Simulation summary

Compound & Case & Method & Remark & log10 of the uptake rate ratio of Mo(110) to SiO$_{2}$ at 150 °C & log10 of the uptake rate ratio of Mo(110) to SiO$_{2}$ at 250 °C & log10 of the uptake rate ratio of Mo(110) to SiO$_{2}$ at 350 °C \\
\hline
Mo(110) (clean) vs. a-SiO$_{2}$ (4.1 OH nm⁻²) & initial uptake of triethylaluminium after the inhibitor aniline (100 Pa; a full layer wherever it stays), p$_{precursor}$ = 10 Pa & transition-state theory on optB88-vdW//r2SCAN+rVV10 (no better than guessing on published processes) & r2SCAN+rVV10 missed its lab check on sticking probabilities; first steps on ideal surfaces, not a film's selectivity; one patch of a glass that a learned potential made; the slab has a lower form; this approach missed its lab check on selectivity & -6.6 & -6.7 & -6.7 \\